Computed values

formula; symmetry; case; method; result
Co3NiCu; Imm2; (010) surface, 3.5 Å film; PBE; "nearest-neighbor distance averaged over all atoms 2.381 Å; z_max − z_min of the slab's atomic positions 2.206 Å; shortest nearest-neighbor distance 2.342 Å"
ordered PtS0.5SeTe0.5(010) surface; Cm, No. 8; film 7.6 angstroms in thickness; PBE; "nearest-neighbor distance averaged over all atoms 2.453 Å; z_max − z_min of the slab's atomic positions 6.182 Å; shortest nearest-neighbor distance 2.350 Å"
InSb; -; (110) surface slab, around 9 angstroms thick, outermost antimony swapped out for phosphorus; LDA; "nearest-neighbor distance averaged over all atoms 2.614 Å; geometric thickness (center to center of the outermost atoms) 6.669 Å; distance from a substituted site to the nearest host atom in the film 2.529 Å"
NbWMo(100) surface; Fmm2, No. 42; film 6.3 angstroms in thickness; PBEsol; "nearest-neighbor distance averaged over all atoms 2.583 Å; z_max − z_min of the slab's atomic positions 4.843 Å; shortest nearest-neighbor distance 2.544 Å"